Calculated properties

crystal, symmetry, system, theory, remark, result
3R-WS2, R3m, "sheet, 3 layers", rev-vdW-DF2, doubtful, electron affinity χ 4.0 eV
In4AlP5, Cm, "neutral P vacancy (site 1 of 5), 30-atom cell", DFT-PBEsol, "doubtful: the moment doesn't fit the electron count, so bands are partly filled on this k-mesh", net spin magnetisation per cell 0.500 Bohr magnetons; maximum site-projected spin moment 0.054 Bohr magnetons
tetragonal strontium hafnate(100) slab, -, 5.7 Å film, DFT (r2SCAN), doubtful: it includes the strain energy of another functional's geometry, surface energy 1.3 J/m2
MoSn3O8, Cmmm, "P incorporated on the O sublattice (site 1 of 3), 12.5% P", DFT-PBEsol, -, unit-cell parameter a 7.511 Å; unit cell dimension b 6.771 Å; unit-cell edge length c 6.586 Å; ⟨d⟩ from the doped site to its 3 NNs 2.527 Å; atomic volume change ΔΩ/Ω0 15.83 %